Computed values

Al3Ru2 [I4/mmm], vacancy-assisted Be migration, on Al's site, paired with a vacancy of Al | PBEsol on r2SCAN geometries (remark: the same calculation in r2SCAN missed its lab check) | diffusion activation energy at constant vacancy concentration 0.95 eV
Ta2N [P-31m], vacancy-assisted Mg migration, on Ta's site, paired with a vacancy of Ta | r2SCAN (remark: this method missed its lab check) | diffusion activation energy at constant vacancy concentration 3.81 eV
AlRh [Pm-3m], vacancy-assisted Ge migration, on Rh's site, paired with a vacancy of Rh | r2SCAN (remark: this method missed its lab check; an upper bound) | diffusion activation energy at constant vacancy concentration 3.30 eV
RhSi [Pnma], vacancy-assisted Sb migration, on Si's site, paired with a vacancy of Si, axes b < a < c | RPBE on r2SCAN geometries (remark: the same calculation in r2SCAN missed its lab check) | diffusion activation energy at constant vacancy concentration 1.04 eV
HfB2 [P6/mmm], vacancy-assisted W migration, on Hf's site, paired with a vacancy of Hf | r2SCAN (remark: this method missed its lab check; may not be converged with the cell's size; a lower path may be missing) | diffusion activation energy at constant vacancy concentration 6.37 eV
NiSi2 [Fm-3m], vacancy-assisted Pt migration, on Si's site, paired with a vacancy of Si | r2SCAN (remark: this method missed its lab check; a lower, disordered structure isn't counted; may not be converged with the cell's size; an upper bound) | diffusion activation energy at constant vacancy concentration 2.16 eV
IrSi [Pnma], vacancy-assisted Os migration, on Ir's site, paired with a vacancy of Ir, axes b < a < c | r2SCAN (remark: this method missed its lab check; an upper bound) | diffusion activation energy at constant vacancy concentration 3.01 eV
Nb2N [P-31m], vacancy-assisted Li migration, on Nb's site, paired with a vacancy of Nb | optB86b-vdW on r2SCAN geometries (remark: the same calculation in r2SCAN missed its lab check) | diffusion activation energy at constant vacancy concentration 2.72 eV
RuSi [Pm-3m], vacancy-assisted Sb migration, starting from Sb on Ru's site and a vacancy of Ru, whose lowest pair has Sb moved to Si's site | r2SCAN (remark: this method missed its lab check; may not be converged with the cell's size; an upper bound) | diffusion activation energy at constant vacancy concentration 2.46 eV
Ni2Al3 [P-3m1], Si migration by the vacancy mechanism, on Ni's site, paired with a vacancy of Ni | r2SCAN (remark: this method missed its lab check; the whole cell distorts, so it may depend on the cell's size; an upper bound) | diffusion activation energy at constant vacancy concentration 2.78 eV
AlTi2N [P63/mmc], vacancy-assisted Mn migration, on Al's site, paired with a vacancy of Al | r2SCAN (remark: this method missed its lab check) | diffusion activation energy at constant vacancy concentration 0.80 eV
CoSi2 [Fm-3m], Be migration by the vacancy mechanism, on Si's site, paired with a vacancy of Si | RPBE on r2SCAN geometries (remark: the same calculation in r2SCAN missed its lab check; an upper bound) | diffusion activation energy at constant vacancy concentration 1.40 eV